First-principles data

HSE06 (partly with r²SCAN force constants) + T-matrix and Boltzmann transport gives Zr substituting for C (Zr<sub>C</sub>) in 4H-silicon carbide (4H structure, zirconium relaxes away from the quasi-cubic carbon site, net charge +2, 1 × 10^20 defects/cm^3, ignoring scattering by free carriers) (remark: the same calculation in r2SCAN missed its lab check on dopants that give free carriers; the defect's scattering is probably a little low; from a small supercell, whose images affect the defect strongly) a mean phonon-defect scattering rate τ⁻¹ at a frequency of 2 THz of 2.7 ns⁻¹, a mean phonon-defect scattering rate τ⁻¹ at a frequency of 3 THz of 230 ns⁻¹, a mean phonon-defect scattering rate τ⁻¹ at a frequency of 4 THz of 56 ns⁻¹, a mean phonon-defect scattering rate τ⁻¹ at a frequency of 6 THz of 200 ns⁻¹, a mean phonon-defect scattering rate τ⁻¹ at a frequency of 8 THz of 220 ns⁻¹ and a mean phonon-defect scattering rate τ⁻¹ at a frequency of 12 THz of 250 ns⁻¹.